Calculated properties

Task: estimate the DFT-r2SCAN result for Sr2CaIrO6 [P21/c].
Answer: quadrupole coupling size (Ca) 0.381 MHz and highest NQR line (Ca) 0.075 MHz